formula  space group  functional  result
kalistrontite (potassium strontium sulfate)  -  r²SCAN  mean Bader charge (K) 0.89 e; mean Bader charge (Sr) 1.72 e; mean Bader charge (S) 4.07 e; mean Bader charge (O) -1.45 e
orthorhombic Y₇Cu₂Te₂  Imm2  r²SCAN  mean Bader charge (Y) 1.21 e; mean Bader charge (Cu) -2.53 e; mean Bader charge (Te) -1.71 e
orthorhombic Tl₂HgCl₄  Pbam  r2SCAN+rVV10  mean Bader charge (Tl) 0.74 e; mean Bader charge (Hg) 0.95 e; mean Bader charge (Cl) -0.61 e
orthorhombic ScZr₂Ir  Immm  r²SCAN  mean Bader charge (Sc) 1.47 e; mean Bader charge (Zr) 0.57 e; mean Bader charge (Ir) -2.61 e
orthorhombic Co₂Ir  Cmcm  r²SCAN  mean Bader charge (Co) 0.33 e; mean Bader charge (Ir) -0.65 e
tetragonal Ni₂Rh₅Pt  I4/mmm  r²SCAN  mean Bader charge (Ni) 0.33 e; mean Bader charge (Rh) -0.05 e; mean Bader charge (Pt) -0.42 e
monoclinic LiCaBr₃  P2₁/m  r2SCAN+rVV10  mean Bader charge (Li) 0.90 e; mean Bader charge (Ca) 1.57 e; mean Bader charge (Br) -0.82 e
cubic Ag₃AuS₂  I4₁32  r²SCAN  mean Bader charge (Ag) 0.42 e; mean Bader charge (Au) 0.02 e; mean Bader charge (S) -0.64 e